Simulation summary

## Ti₆O (space group P3̄1c), neutral point defect V_Ti, titanium-rich environment
r2SCAN meta-GGA results
formation energy of the unrelaxed defect: 3.06 eV
change in total magnetization: 0.0 μ_B

## MnCo₄Al₅ (space group P4/mmm), neutral point defect V_Al, Al-rich environment, lattice site 2h, frac. coords 0.5 0.5 0.11
r2SCAN meta-GGA results
remark: ends as Co on Al's site beside a vacancy of Co
formation energy of the unrelaxed defect: 3.14 eV
change in total magnetization: 3.7 μ_B

## Zr3GeO8 (space group I-42m), neutral O vacancy, site 8i at 0.21 0.21 0.41, O-rich
r2SCAN meta-GGA results
formation energy of the unrelaxed defect: 5.31 eV
change in total magnetization: 0.0 μ_B

## Y11Sn10 (space group I4/mmm), neutral Y vacancy, site 16n at 0 0.33 0.4, Y-rich
r2SCAN meta-GGA results
formation energy of the unrelaxed defect: 2.54 eV

## BaIn₆ (space group P4/nbm), neutral point defect V_In, 4g site at (0.25, 0.25, 0.16), under In-rich conditions
r2SCAN meta-GGA results
remark: Another defect let the crystal relax to a form that is 5 meV per atom lower, so the crystal may be unstable, though in a metal so small a gain may come from the sampling of k-points
formation energy of the unrelaxed defect: 1.37 eV

## Sc₄PtCu₂Al (space group R3̄m), neutral point defect V_Pt, platinum-rich environment
r2SCAN meta-GGA results
formation energy of the unrelaxed defect: 3.60 eV
change in total magnetization: 0.0 μ_B

## Cu3Au-type Ni₃Pt, neutral point defect V_Ni, nickel-rich environment
r2SCAN meta-GGA results
formation energy of the unrelaxed defect: 1.32 eV
change in total magnetization: -0.6 μ_B

## Au₃In (space group Pmmn), neutral point defect V_In, indium-rich environment
r2SCAN meta-GGA results
remark: ends as Au on In's site beside a vacancy of Au
formation energy of the unrelaxed defect: 1.37 eV